r2SCAN gives HfTiCu (P4/nmm, No. 129) (-1.5% (110) biaxial strain) a N(E) within ~0.2 eV of EF of 0.527 states/eV per atom, an E_strain of 4.851 meV atom⁻¹ and an average in-plane normal stress (+ tensile, − compressive) of -3.025 GPa.
HSE06 gives CuZnGa2 (Cmcm, No. 63) (-3% (010) biaxial strain) a N(E) within ~0.2 eV of EF of 0.241 states/eV per atom, an E_strain of 11.34 meV atom⁻¹ and an average in-plane normal stress (+ tensile, − compressive) of -3.888 GPa.
r2SCAN gives CaAu4Ag2 (I4/mmm, No. 139) a N(E) within ~0.2 eV of EF of 0.306 states/eV per atom.
WC gives RuPtP (F-43m) a N(E) within ~0.2 eV of EF of 0.349 states/eV per atom and an average Fermi velocity of 8.340 10⁵ m/s.